First-principles data

Calculations on Cs₂Na₂STe (P2₁/m) (superlattice, 2/2 stacking) with DFT (PBE) yield an average nearest-neighbor distance around Te (CN = 4) of 3.166 Å and an average nearest-neighbor distance around S (CN = 4) of 2.908 Å.
Calculations on FeSTe (Pmn2₁) with DFT (PBEsol) (remark: doubtful) yield an average nearest-neighbor distance around Te (CN = 4) of 2.508 Å.
With DFT (PBEsol), we obtain for Cd3ZnTeSSe2 (Pm) (3 + 3 superlattice) an average nearest-neighbor distance around Te (CN = 4) of 2.709 Å.